DFT results

HSE06 on r²SCAN geometries gives an O atom (bonded to 1 In, 1 Ga and 1 Zn at 1.93 to 2.06 Å) in InGaZnO$_{4}$ in the amorphous phase (defect-free, melt-quenched sample 6) (remark: such values missed their lab check; a learned potential made the glass) a C_Q (e²qQ/h) of ¹⁷O of 4.88 MHz.

r²SCAN with semicore states gives an O atom (bonded to 2 In and 1 Ga at 1.81 to 2.13 Å) in amorphous In-Ga-Zn oxide (In:Ga:Zn = 2:1:1) (defect-free, quenched sample 5) (remark: such values missed their lab check; a learned potential made the glass) a C_Q (e²qQ/h) of ¹⁷O of 5.01 MHz.

r²SCAN with semicore states gives an O atom (bonded to 3 In at 2.03 to 2.12 Å) in amorphous indium gallium zinc oxide with an atomic ratio of In:Ga:Zn = 10:1:1 (defect-free, melt-quenched sample 3) (remark: such values missed their lab check; a learned potential made the glass) a C_Q (e²qQ/h) of ¹⁷O of -2.83 MHz.

HSE06 on r²SCAN geometries predicts that an O atom (bonded to 1 In and 3 Zn; 3.03 Å from the defect) at an O vacancy (charge 0; the missing O was bonded to 2 In and 2 Zn; nearest metals Zn at 1.6 Å, Zn at 1.8 Å, In at 1.9 Å, In at 2.8 Å and Zn at 2.9 Å) in amorphous In-Zn-O with In:Zn = 1:3 (remark: such values missed their lab check; a learned potential made the glass) has a C_Q (e²qQ/h) of ¹⁷O of -2.88 MHz.

LAK on r²SCAN geometries predicts that an O atom (bonded to 1 Ga and 2 Zn at 1.79 to 2.05 Å) in amorphous indium gallium zinc oxide with an atomic ratio of In:Ga:Zn = 3:1:2 (defect-free, melt-quenched sample 4) (remark: such values missed their lab check; a learned potential made the glass) has a C_Q (e²qQ/h) of ¹⁷O of -2.10 MHz.

HSE06 on r²SCAN geometries gives an O atom (neighbours Zn at 1.91 Å (which has 4 O), Zn at 1.95 Å (3 O), Zn at 1.98 Å (4 O), In at 2.15 Å (6 O); 2.37 Å from the defect) at an O vacancy holding one H (charge -1; as H on metal; the missing O was bonded to 2 In and 2 Zn; nearest metals Zn at 1.9 Å, Zn at 2.0 Å, In at 2.2 Å, In at 2.4 Å and Zn at 3.3 Å) in amorphous In-Zn-O with In:Zn = 1:2 (remark: such values missed their lab check; a learned potential made the glass; it may ionize in a larger cell; metals trap two of the electrons, and in HSE06 such forms are almost never as stable as charge +1; the sign means little, as η is near 1) a C_Q (e²qQ/h) of ¹⁷O of 2.55 MHz and a quadrupolar asymmetry of 1.

HSE06 on r²SCAN geometries predicts that an O atom (bonded to 3 In and 1 Ga; to 2 In and 1 Ga without the defect; 3.73 Å from the defect) at interstitial H (charge -1; as H on metal; nearest metals Zn at 1.6 Å, Ga at 1.8 Å, In at 3.0 Å, Zn at 3.5 Å and In at 3.5 Å) in amorphous indium gallium zinc oxide with an atomic ratio of In:Ga:Zn = 2:1:2 (remark: such values missed their lab check; a learned potential made the glass; usually not the lowest form at this charge; includes a lasting rearrangement of the glass) has a C_Q (e²qQ/h) of ¹⁷O of 4.29 MHz.

LAK on r²SCAN geometries gives an O atom (bonded to 3 Ga; 3.79 Å from the defect) (the highest in coupling of 3 such) at interstitial H (charge -1; as a hydroxyl; nearest metals Ga at 2.4 Å, In at 2.4 Å, Ga at 2.6 Å, Ga at 2.7 Å and Ga at 3.3 Å) in amorphous In-Ga-Zn oxide (In:Ga:Zn = 1:4:1) (remark: such values missed their lab check; a learned potential made the glass; metals trap two of the electrons, and in HSE06 such forms are almost never as stable as charge +1; includes a lasting rearrangement of the glass) a C_Q (e²qQ/h) of ¹⁷O of 4.97 MHz.

r2SCAN predicts that an O atom (bonded to 3 In and 1 Ga; 2.69 Å from the defect) at an O vacancy (charge +2; the missing O was bonded to 1 In and 2 Ga; nearest metals Ga at 2.3 Å, Ga at 2.4 Å, In at 2.4 Å, Ga at 3.1 Å and Ga at 3.1 Å) in amorphous In-Ga-O with In:Ga = 2:1 (remark: such values missed their lab check; a learned potential made the glass; the structure isn't a minimum in HSE06; includes a lasting rearrangement of the glass; the sign means little, as η is near 1) has a C_Q (e²qQ/h) of ¹⁷O of -3.10 MHz and a quadrupolar asymmetry of 0.99.

r2SCAN gives an O atom (bonded to 1 Ga and 2 Zn; 3.03 Å from the defect) at an O vacancy (charge 0; the missing O was bonded to 1 Ga and 3 Zn; nearest metals Zn at 1.3 Å, Zn at 1.6 Å, Zn at 1.8 Å, Ga at 2.3 Å and Zn at 3.3 Å) in amorphous Ga-Zn-O with Ga:Zn = 1:5 (remark: such values missed their lab check; a learned potential made the glass) a C_Q (e²qQ/h) of ¹⁷O of -4.46 MHz and a quadrupolar asymmetry of 0.77.

r2SCAN predicts that an O atom (of a hydroxyl; neighbours In at 2.17 Å (which has 6 O), In at 2.35 Å (6 O); H at 0.995 Å; 0.99 Å from the defect) at interstitial H (charge +1; as a hydroxyl; nearest metals In at 2.4 Å, In at 2.4 Å, In at 2.8 Å, In at 2.9 Å and In at 3.3 Å) in In$_{2}$O$_{3}$ in the amorphous phase (remark: such values missed their lab check; a learned potential made the glass) has a C_Q (e²qQ/h) of ¹⁷O of -4.13 MHz and a quadrupolar asymmetry of 0.43.

HSE06 on r²SCAN geometries predicts that an O atom (bonded to 3 Ga; 3.21 Å from the defect) at interstitial H (charge -1; as a hydroxyl; nearest metals Ga at 2.3 Å, Ga at 2.4 Å, In at 2.6 Å, Ga at 2.8 Å and Ga at 3.0 Å) in amorphous In-Ga oxide (In:Ga = 1:5) (remark: such values missed their lab check; a learned potential made the glass; metals trap two of the electrons, and in HSE06 such forms are almost never as stable as charge +1) has a C_Q (e²qQ/h) of ¹⁷O of 4.52 MHz.